Simulation summary

formula & space group & method & tuned share of exact exchange at short range [%] & spread of the Wannier function that it's tuned on [Å²] \\
\hline
NaAg₄F₅ & No. 87 & an optimally tuned hybrid (PBE-based) & 39.9 & 0.71 \\